First-principles data

Compound	System	Method	Remark	Transition-state energy (relative to the free gas and the empty glass) [eV]	Activation barrier (from the molecule's lowest state beside the bond) [eV]
a-SiO_x with x = 1.75 (simulation cell: Si40O70)	reaction Si-O + H2 → Si-H + H-O of one molecule with one Si-O bond, at a typical Si–O–Si linkage of 125°, breaking bond 1.62 Å, target Si bonded to 4 O, leaving O to 2 Si	r²SCAN on r²SCAN+rVV10 geometries	barely checked against measurements; the glass is a bond-switching model; probably about 0.2 eV too low, to judge by coupled cluster on molecules	2.73	2.23